cubic Mn₃SrO₄ (Pm3̄m, no. 221) by r2SCAN => density 5.24 g/cm³, energy above the convex hull of competing phases 242 meV per atom, atomization energy per atom 4.81 eV/atom
orthorhombic ordered Mg₀.₅Hg₀.₅Te (Pmc2₁, no. 26) by r2SCAN+rVV10 => density 5.85 g/cm³, energy above the convex hull of competing phases 18 meV per atom, atomization energy per atom 2.47 eV/atom
orthorhombic Be₂AuCu₃ (C222₁, no. 20) by r2SCAN => density 9.96 g/cm³, energy above the convex hull of competing phases 32 meV per atom, atomization energy per atom 3.85 eV/atom, density of states at the Fermi level 0.32 per eV per atom
tetragonal Co₂LiS₂ (P4mm, no. 99) by r2SCAN => density 3.90 g/cm³, atomization energy per atom 4.02 eV/atom, density of states at the Fermi level 0.37 per eV per atom